{"compound": "BaBePH", "space_group": "P3m1", "system": "(11-20) surface, 13.9 Å film", "method": "HISS", "computed Eg (direct) [eV]": 2.742}